DFT results

Task: estimate the N12-SX result for the (001) surface plane of orthorhombic KCN (potassium cyanide) [Pmmn] (10.5 Å film).
Answer: electron affinity 1.02 eV

Task: estimate the GGA-PBEsol result for a Pb atom occupying a Sn lattice site (site 3 of 3) in monoclinic As6 Bi2 Sn3 [Cm] (1 in 9).
Answer: electronic DOS in a window of about ±0.4 eV centered on the Fermi energy 0.287 states/eV per atom